[r2SCAN+SOC] ThCu2Ge2, (100) film, about 8 Å thick (on the ordered crystal's own axes), with Ag for the outermost Cu: DOS within ~0.2 eV of EF = 0.500 states/eV per atom
[DFT-LDA] Ag, (0001) slab, thickness t ≈ 7 Å: DOS within ~0.2 eV of EF = 0.304 states/eV per atom
[GGA-PBEsol] InBP2 [P3m1], (11-20) surface, 5.4 Å film: DOS within ~0.2 eV of EF = 0.336 states/eV per atom
[GGA-PBE] trigonal Ru2Ni (11-20) surface [P-3m1, trigonal], 3.9 Å thick film: DOS within ~0.2 eV of EF = 1.372 states/eV per atom